[r2SCAN] Sc3Mg3Pd2 [P-62m]: distance between the nearest scandium and palladium atoms = 2.80 Å, distance between the nearest magnesium and palladium atoms = 2.98 Å